First-principles data

According to HSE06 ΔSCF on r²SCAN+rVV10 geometries, a surface Zn atom (bonded to 3 O, and to C and Zn of the adsorbate; 1.2 Å below the adsorbate-free surface's top heavy atom) beside intact adsorbed ZnEt2 on (0001) face of wurtzite-structure ZnO after hydroxylation, carrying 5.6 OH bridges per nm² (coverage 0.92 per nm²) (remark: its lab check passed, but had no case like this; the slab has an unscreened polarization field; the slab's own field lowers the top's lines by roughly 0.2 eV against the substrate's; its calibration, in a metal, may not carry over; at best metastable, as a reacted form is lower; a bond of the surface opens) has a Zn 2p3/2 binding energy (referenced to the vacuum level of the adsorbate-free surface, calibrated to one measured line) of 1024.80 eV.